(010) Sr3Al2Si2 surface in Immm, no. 71, 9.5 Å thin film / r²SCAN / computed band gap 0.0 eV